{"compound": "third transition state in the aqueous cleavage of the Si-O bond of Si(OH)F2-OSi(OH)3 (a cluster model of SiO2) by water (helped by H3PO4)", "system": "3 further explicit waters, etchant at 1 mol/L, associative path; at this point: H transfer", "method": "B3LYP-D4/C-PCM", "length of the Si–O bond to the leaving group [angstrom]": 1.833, "imaginary frequency (absolute value) [cm^-1]": 576}
{"compound": "gallium nitride", "space_group": "P6_3mc", "system": "Al_Ga at the perfect basal screw dislocation, Burgers vector 1/3⟨11-20⟩, line along ⟨11-20⟩, core structure: shuffle set, in the middle of a six-membered ring, one defect per 12.7 Å of line", "method": "r²SCAN", "remark": "this method missed its lab check in Si; only the best place tried, as it's hardly bound or is repelled", "binding energy to the dislocation in charge state 0 (positive = attractive) [eV]": -0.02}
{"compound": "4H-SiC", "space_group": "P63mc", "system": "C on Si's site next to P on Si's site, 4H polytype, charge +1, C1 symmetry, local vibrational mode: the highest of 7, mostly of atoms other than the defect's C and P, in a phonon gap", "method": "r²SCAN", "remark": "its lab check passed, but had no case like this", "harm. freq. [cm^-1]": 717}
{"compound": "the reaction Rh(acac)2* → Rh(acac)* + acac* on Al/Rh-terminated RhAl(110)", "system": "acac: acetylacetonate", "method": "harmonic transition-state theory on r2SCAN+rVV10//rev-vdW-DF2", "remark": "the same calculation in rev-vdW-DF2 missed its lab check on barriers; the barrier may be far too high, as the path may not begin at the reactant's lowest pose", "log10(k_f/s⁻¹) at 200 °C": 1.3, "log10(k_f/s⁻¹) at 300 °C": 3.8, "log10(k_f/s⁻¹) at 400 °C": 5.5, "log10 of the reverse rate constant in s⁻¹ at 300 °C, per site at unit coverages": 0.7}
{"compound": "SnCl2I2⁻(g) → SnClI2(g) + Cl⁻(g)", "method": "ωB97M-V//ωB97X-D3(BJ)", "remark": "not checked against measurements", "0 K dissociation energy [eV]": 2.58}
{"compound": "(101) surface of α-cristobalite SiO2 with 4.9 Si–H bonds per nm²", "system": "reaction SiMe3(NMe2) → SiMe3* + NMe2* (opening one of the surface's Si-O bonds; SiMe3(NMe2) = (dimethylamino)trimethylsilane), simulation cell cross-section 1.63 nm²", "method": "optB88-vdW//r2SCAN+rVV10", "remark": "r2SCAN+rVV10 missed its lab check on barriers", "ΔE‡ (from the adsorbed state) [eV]": 1.81, "TS energy relative to separated reactants [eV]": 1.23}
{"compound": "non-crystalline Ga-Zn oxide of metal composition Ga:Zn = 1:2", "system": "O atom (bonded to 2 Ga; 3.84 Å from the defect) at interstitial H (charge +1; as a hydroxyl; nearest metals Zn at 2.5 Å, Zn at 2.7 Å, Zn at 2.8 Å, Ga at 2.8 Å and Ga at 3.1 Å)", "method": "r²SCAN", "remark": "not checked against measurements; a learned potential made the glass; includes a lasting rearrangement of the glass; without the cell's charged background, about 0.2 eV higher per unit of positive charge; with the core hole its sign may differ", "initial-state ΔBE(O 1s) vs. the O mean in the defect-free film [eV]": -0.75, "defect-induced initial-state shift in the O 1s binding energy of the same atom [eV]": 0.14}
{"compound": "clean (010) surface of orthorhombic NiSi (Pnma setting with b < a and b < c)", "system": "etch step CCl4(g) → CCl2 (on 2 Ni) + 2 Cl (each on 1 Si), where the CCl2 is held only through its Cl, with no bond from its C to the surface (CCl4 breaking its C-Cl bond), 1.13 nm^2 surface supercell", "method": "transition-state theory on r2SCAN+rVV10", "remark": "not checked against measurements; the surface is metastable, as it has a lower form", "common logarithm of the elementary-step rate constant in s⁻¹ at 25 °C, referenced to the adsorbed state": 10.8, "common logarithm of the elementary-step rate constant in s⁻¹ at 250 °C, referenced to the adsorbed state": 11.6, "common logarithm of the elementary-step rate constant in s⁻¹ at 600 °C, referenced to the adsorbed state": 12.1}
{"compound": "non-crystalline In-Zn oxide of metal composition In:Zn = 1:3", "system": "O atom (neighbours Zn at 2.00 Å (which has 4 O), Zn at 2.01 Å (5 O), In at 2.17 Å (5 O), Zn at 2.20 Å (5 O)), non-defective cell, melt-quench realization 2, spectrum broadened by 1 eV, photon energies calibrated using the experimental ZnO peak", "method": "r2SCAN with a full core hole", "remark": "such values missed their lab check; a learned potential made the glass", "rising-edge energy at 0.25 Mb in the O K-edge absorption spectrum [eV]": 531.46, "centroid energy of the O K-edge absorption spectrum between 528 and 548 eV [eV]": 538.15, "X-ray absorption peak energy E_p (O K edge, 1st of 3 peaks) [eV]": 533.9, "O K-edge absorption peak energy (2nd of 3 peaks) [eV]": 536.7, "O K-edge XANES peak position (peak 3 of 3) [eV]": 543.4}
{"compound": "clean (100) surface of silicon with p(2×2) ordering of buckled dimers", "system": "C atom (bonded to 3 H and Al; one of 2 alike) of intact adsorbed AlMe2Cl, surface coverage 0.85 nm⁻²", "method": "PBEsol ΔSCF on r2SCAN+rVV10 geometries", "remark": "its lab check passed, but had no case like this; partly dissociated, with a bond stretched by over 18%; at best metastable, as a reacted form is lower", "C 1s binding energy (referenced to the vacuum level of the adsorbate-free surface, calibrated to one measured line) [eV]": 288.31}
{"compound": "clean germanium-terminated silicon (001) surface, 2×1", "system": "reaction Al (second layer) + Ge (top layer) → Al (top layer) + Ge (second layer) (direct exchange between the top two layers; the two bonded atoms swap places directly, with no adatom or vacancy to help), periodic surface cell, 2.36 nm²", "method": "transition-state theory on RPBE//r2SCAN+rVV10", "remark": "not checked against measurements", "log10 k_int (k_int in s⁻¹, from an intermediate) at 400 °C": 6.8, "log10 k_int (k_int in s⁻¹, from an intermediate) at 600 °C": 8.4, "log10 k_int (k_int in s⁻¹, from an intermediate) at 800 °C": 9.4, "log10 k_int (k_int in s⁻¹, from an intermediate) at 1000 °C": 10.1}
{"compound": "InGaZnO4 with an amorphous structure", "system": "In atom (bonded to 6 O at 2.12 to 2.59 Å), pristine structure from quench run 7", "method": "HSE06 on r2SCAN geometries", "remark": "such values missed their lab check, which had only other elements; a learned potential made the glass", "¹¹⁵In quadrupolar coupling constant C_Q [MHz]": -199}
{"compound": "gaseous Sn(O)Me", "system": "name: methyloxotin", "method": "ωB97M-V//ωB97X-D3(BJ)", "remark": "spin-contaminated", "Sn 5p weight in the hole orbital created by vertical ionization [%]": 33, "C 2p weight in the hole orbital created by vertical ionization [%]": 28, "Sn 5s weight in the hole orbital created by vertical ionization [%]": 24, "O 2p weight in the hole orbital created by vertical ionization [%]": 6, "root-mean-square (RMS) radius of the orbital from which the electron is removed in vertical ionization [angstrom]": 1.9}
{"compound": "monoclinic P21/c ZrO2 co-doped with Gd (3.12%) and Nb (3.12%) on the cation sublattice", "system": "0 GPa, Zr30GdNbO64 quasirandom supercell, single configuration", "method": "r2SCAN+rVV10", "average Born effective charge of Gd [e]": 4.02, "average Born effective charge of Zr [e]": 5.32, "average Born effective charge of Nb [e]": 6.25, "average Born effective charge of O [e]": -2.65}
{"compound": "ZrO2 with the monoclinic P21/c structure, In acceptors on 6.25% of the cation sublattice, O-site vacancies (1.56%) providing charge compensation", "system": "0 GPa, Zr30In2O63 quasirandom supercell, single configuration", "method": "PBEsol", "remark": "not checked against measurements", "ε_∞ (mean)": 5.25}
{"compound": "splitting of chemisorbed AlH3I into adsorbed AlH2I and a hydrogen adatom on Al-terminated Al3Ta(110)", "method": "rev-vdW-DF2", "remark": "this method puts whole depositions too far uphill", "reaction energy for separately adsorbed reactants and products [eV]": 0.16}
{"compound": "V_O in a-In-Ga-Zn-O (In:Ga:Zn = 2:1:1)", "system": "sample #5, 171 atoms", "method": "HISS + transition-state theory with r2SCAN prefactors", "remark": "a learned potential made the glass; not checked against measurements", "activation energy for defect diffusion (charge +2, 100–400 °C) [eV]": 1.66, "log₁₀(D₀ / cm² s⁻¹) for charge state +2, 100–400 °C": -1.2}
{"compound": "gas-phase reaction Al(CH2tBu)Cl2 → AlCl2 + CH2tBu", "method": "r2SCAN-D4//PBE0-D3(BJ)", "remark": "not checked against measurements", "BDE at 298 K [kJ/mol]": 306.9}
{"compound": "boron arsenide", "space_group": "F-43m", "system": "intrinsic-type stacking fault on the (111) plane, hole concentration 2×10²⁰ cm⁻³", "method": "r²SCAN", "excess volume per unit fault area, ΔV/A [angstrom]": 0.052}
{"compound": "corundum-type gallium oxide", "system": "Sn(Ga)", "method": "DD-RSH-CAM", "remark": "this method missed its lab check", "most positive stable charge [e]": 1, "lowest stable defect charge state [e]": 0.00}
{"compound": "Mo adatom at a close-packed step on Mo(110) with Ge at alternate step-edge sites", "method": "transition-state theory on RPBE with r2SCAN+rVV10's prefactor", "remark": "the same calculation in r2SCAN+rVV10 missed its lab check on barriers; the adatom is metastable, as it's lower once it enters or rearranges the surface; the added element's arrangement is assumed; the prefactor is assumed, and may be tenfold off", "step-edge exchange rate per path for adatom descent at 25 °C [s⁻¹]": 180000, "step-edge exchange rate per path for adatom descent at 100 °C [s⁻¹]": 4.8e+06, "step-edge exchange rate per path for adatom descent at 250 °C [s⁻¹]": 2e+08, "step-edge exchange rate per path for adatom descent at 400 °C [s⁻¹]": 1.6e+09}
{"compound": "rutile-type TiO2–GeO2 superlattice with (001) interfaces", "system": "1 and 3 cation planes in turn, stress-free, space group Cmmm", "method": "LDA", "remark": "not checked against measurements", "calculated energy gap [eV]": 1.56}
{"compound": "Cu–I pair (neutral atoms, isolated)", "system": "lowest potential curve found, separated-atom asymptote set to zero", "method": "scalar-relativistic Hartree-Fock", "remark": "not checked against measurements", "energy relative to the separated atoms at R = 2.2 Å [eV]": -1.454}
{"compound": "aqueous C6H5O7³⁻", "system": "singlet, protonated at alcohol O; ligand, in any protonation state: citrate", "method": "B3LYP-D4/C-PCM with 12 explicit outer waters", "mean number of H-bonds donated by the solute to the outer waters": 0.0, "mean count of accepted hydrogen bonds from outer-sphere water": 11.3}
{"compound": "hexagonal lanthanum oxide", "system": "Cl(O), site 1a, local environment La: 6, O: 6, mean bond length at the site 2.94 Å", "method": "HSE06", "nearest-neighbor Cl-La distance (charge state +1) [angstrom]": 2.91, "Cl displacement from the ideal lattice site, charge state +1 [angstrom]": 0.00, "nearest-neighbor Cl-La distance (charge state 0) [angstrom]": 2.90, "Cl displacement from the ideal lattice site, charge state 0 [angstrom]": 0.00}
{"compound": "the aqueous equilibrium [Cu(CH2N5)(H2O)] ⇌ [Cu(CH2N5)(OH)]⁻ + H⁺", "system": "ligand, in any protonation state: 5-aminotetrazolate", "method": "ωB97M-V/SMD//B3LYP-D4 with 12 explicit outer waters", "remark": "this method missed its lab check; the method's mean absolute error on like measurements is 1.6 log units", "pKa (25 °C)": 7.8, "Δ_rG° at 25 °C [kJ/mol]": 44.8}
{"compound": "the gas-phase dissociation CHFI → CFI + H", "method": "B2GP-PLYP-D3(BJ)//ωB97X-D3(BJ)", "remark": "not checked against measurements", "bond dissociation energy (BDE) at 0 K [eV]": 3.39}
{"compound": "amorphous Si2N2O surface terminated with 1.7 NH2, 3.4 OH and 3.4 NH groups per nm²", "system": "reaction MoF6 → MoF5* + F* (opening one of the surface's Si-N bonds), in-plane cell area 1.18 nm², pressure of the gas 10 Pa", "method": "transition-state theory on HSE06-D3(BJ)//r2SCAN+rVV10", "remark": "r2SCAN+rVV10 missed its lab check on sticking probabilities; a higher saddle may lie on the way; includes a surface proton's move; its edge-sharing tetrahedra may be unusually reactive; one patch of a glass that a learned potential made; the slab has a lower form; with estimated vibrations", "log10(k/s⁻¹) from the adsorbed state at 250 °C": -2.8}
{"compound": "one Au atom on suspended single-layer 1H-MoSe2 with two adjacent Se2 double vacancies, each an empty column", "method": "r2SCAN+rVV10", "remark": "not checked against measurements", "through-sheet diffusion barrier from where the atom lands [eV]": 2.33}
{"compound": "polar orthorhombic (Pca21) ZrO2 with Y on 6.25% of the cation sites and Nb on 6.25% of the cation sites", "system": "(001) layer strained biaxially by 0%, random alloy modelled by a single Zr28Y2Nb2O64 SQS, no domain walls, long axis as 1 and polarization direction as 3, fluorite taken as the nonpolar reference", "method": "r²SCAN", "remark": "not checked against measurements", "stiffness tensor element c44 [GPa]": 83, "stiffness tensor element c55 [GPa]": 78, "stiffness tensor element c66 [GPa]": 115}
{"compound": "rearranged fluorinated wurtzite ZnO(10-10) with surface F, after 3.0 O/nm² are each replaced by 2 F", "system": "reaction O(surface) + F2(g) → 2 F(surface) + 1/2 O2(g), 1.34 nm^2 surface supercell", "method": "RPBE//r2SCAN+rVV10", "remark": "not checked against measurements; a rebuilt layer, which a real surface needn't reach", "ΔE_r averaged over coverage from 0 to this value [eV]": -3.80}
{"compound": "initially bare Cu(111), after adsorbing 6.1 O per nm²", "system": "removal of one surface atom as Cu(g), 0.66 nm² cell", "method": "r2SCAN+rVV10", "remark": "not checked against measurements; an upper bound", "ΔE_removal at the most favorable site found, with any ligands drawn from the surface [eV]": 4.89}